- reaction Al(Me-amd)(CH3)2* → Al(Me-amd)(CH3)* + CH3* on Al-terminated θ-CuAl2(001), Me-amd: N,N'-dimethylacetamidinate: rev-vdW-DF2 (remark: this method missed its lab check; the barrier may be far too high, as the top wasn't joined to the reactant; no saddle, as the path falls straight to the products) barrier along the proposed path, relative to the adsorbed reactant 0.57 eV, barrier along the proposed path, relative to the gas-phase reactant -1.20 eV
- Si2Cl6(ads) → 2 SiCl3(ads) on NbSi2(10-12) (Si-terminated) with a preadsorbed F coverage of 13.7 nm⁻², 1.53 nm² surface supercell: r2SCAN+rVV10//rev-vdW-DF2 (remark: the same calculation in rev-vdW-DF2 missed its lab check on clean surfaces' barriers; the surface itself rearranges; the barrier may be too high, as the path starts above the reactants' lowest state; the layer rearranges into a higher form than its reference, and a lower one may exist; may include a further rebuilding of the surface; no saddle, and the path may rise further) barrier along the proposed path, relative to the adsorbed reactant 3.52 eV
- the reaction Al(CH3CH(CH2)CH3)3* → Al(CH3CH(CH2)CH3)2* + CH3CH(CH2)CH3* on Al/Sc-terminated Al3Sc(111) precovered with 3.4 N(CH3)2 per nm², 2.03 nm² cell: r2SCAN+rVV10//rev-vdW-DF2 (remark: the same calculation in rev-vdW-DF2 missed its lab check on clean surfaces' barriers; the layer rearranges into a higher form than its reference, and a lower one may exist; the barrier may be far too high, as the top wasn't joined to the reactant; getting through the layer probably has a higher barrier; no saddle, as the path falls straight to the products) barrier along the proposed path, relative to the adsorbed reactant 0.42 eV, barrier along the proposed path, relative to the gas-phase reactant -0.06 eV
- the reaction Al(CH2CHCH2)(CH3)2* → Al(CH3)2* + CH2CHCH2* on Al-terminated NiAl(100): rev-vdW-DF2 (remark: this method missed its lab check; no saddle was found on the path; further bonds break past the saddle) barrier along the proposed path, relative to the adsorbed reactant 0.15 eV, barrier along the proposed path, relative to the gas-phase reactant -2.51 eV
- the reaction IrCl(CO)3* → Ir(CO)3* + Cl* on Ir(111) precovered with 5.8 CH3 per nm², 1.03 nm² cell: r2SCAN+rVV10//rev-vdW-DF2 (remark: the same calculation in rev-vdW-DF2 missed its lab check on clean surfaces' barriers; an adsorbed state may be short-lived; no saddle, as the path falls straight to the products) barrier along the proposed path, relative to the adsorbed reactant 0.17 eV
- reaction Hf(HN(CH3)2)(N(CH3)2)CpN* → Hf(N(CH3)2)CpN* + HN(CH3)2* on Hf/N-terminated HfN(100): r2SCAN+rVV10//rev-vdW-DF2 (remark: the same calculation in rev-vdW-DF2 missed its lab check; the barrier may be far too high, as the path may not begin at the reactant's lowest pose; no saddle, as the path falls straight to the products) barrier along the proposed path, relative to the adsorbed reactant 1.22 eV
- Al(C2H5)3Cl* → Al(C2H5)3* + Cl* on the Al-terminated Ni2Al3(10-11) surface: optB88-vdW//rev-vdW-DF2 (remark: the same calculation in rev-vdW-DF2 missed its lab check; no saddle, and the path may rise further; a reactant or product has no intact minimum) barrier along the proposed path, relative to the adsorbed reactant 0.52 eV
- MoOF4* dissociation to MoF4* + O* on NH/Mo(110) with 10.7 NH species/nm², 1.12 nm² surface supercell: optB88-vdW//rev-vdW-DF2 (remark: the same calculation in rev-vdW-DF2 missed its lab check on clean surfaces' barriers; the barrier may be too high, as the path starts above the reactants' lowest state; the layer rearranges into a higher form than its reference, and a lower one may exist; no saddle, and the path may rise further) barrier along the proposed path, relative to the adsorbed reactant 0.97 eV, barrier along the proposed path, relative to the gas-phase reactant -1.65 eV
- RuO4* dissociation to RuO3* + O* on NH/Ru(10-15) with 8.9 NH species/nm², 1.35 nm² surface supercell: RPBE//rev-vdW-DF2 (remark: the layer rearranges into a higher form than its reference, and a lower one may exist; no saddle, as the path falls straight to the products; further bonds break past the saddle) barrier along the proposed path, relative to the adsorbed reactant 0.51 eV, barrier along the proposed path, relative to the gas-phase reactant -1.68 eV